## PbSnSSe(010) surface (Cm, #8), t_film = 10.6 Å
HSE06 results
mean nearest-neighbor separation: 2.631 Å
vertical distance between the film's topmost and bottommost nuclei: 8.351 Å
minimum distance between any two atoms: 2.420 Å

## Ta2WCo12 (I4/m, #87)
PBEsol results
N(E) within ~0.4 eV of E_F: 1.337 states/eV per atom
spin polarization near the Fermi level: -19.30 %
largest atomic spin magnetic moment: 0.950 μ_B
energy relative to the composition-weighted average of TaCo4 and WCo4 in their I4/m forms: 0.533 meV atom⁻¹